Computed values

DFT-PBE gives HfVO4 in P-4m2 (at 3 GPa) an a-axis length of 3.464 Å, a cell parameter along the c axis of 5.111 Å, a crystallographic density Dx of 7.946 g/cc and a mean V-site bond distance (CN = 4) of 1.952 Å. revPBE gives tetragonal La2TiFeO6 in P4/mmm an average DOS within approximately ±0.2 eV of the Fermi level of 0.306 states/eV per atom, an electron spin polarization in an energy window around EF of -44.86 % and a largest atomic spin magnetic moment of 3.079 Bohr magnetons.